First-principles data

formula, symmetry, case, method, remark, result
monoclinic hafnium oxide, -, "Nb_Hf-Sn_Hf complex, charge +1, atom: O with 1 Sn at 2.07 Å, 1 Nb at 2.08 Å and 1 Hf at 2.10 Å, 2.1 Å from the defect", r2SCAN, -, ground-state q_Bader(O) -1.25 e; change in O Bader charge relative to the perfect crystal 0.04 e
cubic Y2O3, Ia-3, "Hf on Y's site next to a vacancy of O, charge +1, on the Y site with 6 O at 2.25 to 2.33 Å", r2SCAN, the vacancy's electrons may be shared out unevenly, q_Bader(O) averaged over 2 atoms 2.2 Å from the defect center -1.46 e; Bader charge on a single O atom at 2.5 Å from the defect centre -1.44 e; Bader charge on a single O atom at 2.7 Å from the defect centre -1.44 e; q_Bader(Y) averaged over 2 atoms 2.8 Å from the defect center 2.09 e; Bader charge on a single O atom at 3.1 Å from the defect centre -1.43 e; Bader charge on a single Y atom at 3.1 Å from the defect centre 2.04 e